Computed values

Formula & Space group & Functional & Enthalpy of mixing ΔH$_{mix}$ from the R3m end members Cd$_2$Zn$_3$S$_2$Se$_3$ and Cd$_2$Zn$_3$Te$_2$Se$_3$ [meV atom⁻¹] \\
\hline
ordered Cd₀.₄Zn₀.₆Te₀.₂S₀.₂Se₀.₆ & Pm, No. 6 & DFT-r2SCAN & 2.394 \\